{"compound": "monoclinic HfO2", "space_group": "P21/c", "system": "Be on Hf's site, charge -1, spin 1/2, about C1 symmetry, nucleus: Hf with 7 O at 2.02 to 2.34 Å, 2.11 Å from the atom with the most spin", "method": "HSE06", "remark": "this charge is never the stable one; the isotropic part lacks core polarization", "¹⁷⁷Hf principal hyperfine coupling constant (smallest in magnitude) [MHz]": -31.3, "hafnium-177 hyperfine interaction tensor eigenvalue with the middle absolute value [MHz]": -33.7, "largest-magnitude principal value of the ¹⁷⁷Hf hyperfine tensor [MHz]": -35.4}
{"compound": "hexagonal La2O3", "system": "(V_{O}–Hf_{La}) defect complex, charge 0, spin 1/2, on the O site with 4 La at a mean 2.39 Å, about Cs symmetry, nucleus: Hf with 4 O at 2.04 to 2.19 Å, part of the defect, 3.49 Å from the atom with the most spin", "method": "HSE06", "remark": "hardly checked against measurements for such a metal; this charge is never the stable one; the isotropic part lacks core polarization", "¹⁷⁷Hf principal hyperfine coupling constant (smallest in magnitude) [MHz]": -106, "hafnium-177 hyperfine interaction tensor eigenvalue with the middle absolute value [MHz]": -112, "largest-magnitude principal value of the ¹⁷⁷Hf hyperfine tensor [MHz]": -115}
{"compound": "HfSiO4", "space_group": "I41/amd", "system": "La on Hf's site next to a vacancy of O, charge 0, spin 1/2, about Cs symmetry, nucleus: Hf with 8 O at 2.09 to 2.27 Å, 3.62 Å from the atom with the most spin", "method": "HSE06", "remark": "this charge is never the stable one; the isotropic part lacks core polarization", "¹⁷⁷Hf principal hyperfine coupling constant (smallest in magnitude) [MHz]": 22.7, "hafnium-177 hyperfine interaction tensor eigenvalue with the middle absolute value [MHz]": 22.7, "largest-magnitude principal value of the ¹⁷⁷Hf hyperfine tensor [MHz]": 29.0}
{"compound": "zinc-blende GaP", "space_group": "F-43m", "system": "Hf on Ga's site, charge -1, spin 1, about C3v symmetry, nucleus: Hf with 4 P at 2.48 to 2.49 Å, part of the defect and with the most spin", "method": "HSE06", "remark": "hardly checked against measurements for such a metal; the orbital term is left out, and may be large; the isotropic part lacks core polarization", "¹⁷⁷Hf principal hyperfine coupling constant (smallest in magnitude) [MHz]": -10.8, "hafnium-177 hyperfine interaction tensor eigenvalue with the middle absolute value [MHz]": -10.8, "largest-magnitude principal value of the ¹⁷⁷Hf hyperfine tensor [MHz]": -13.0}
{"compound": "ordered Hf0.5Zr0.5O2", "space_group": "Pc", "system": "point defect Ag_{Hf}, polar orthorhombic phase, Hf and Zr in alternate (001) planes, charge 0, spin 1/2, about C1 symmetry, nucleus: Hf with 7 O at 2.09 to 2.25 Å, 3.79 Å from the atom with the most spin", "method": "HSE06", "remark": "hardly checked against measurements for such a metal; the isotropic part lacks core polarization", "¹⁷⁷Hf principal hyperfine coupling constant (smallest in magnitude) [MHz]": -6.55, "hafnium-177 hyperfine interaction tensor eigenvalue with the middle absolute value [MHz]": -8.93, "largest-magnitude principal value of the ¹⁷⁷Hf hyperfine tensor [MHz]": -9.35}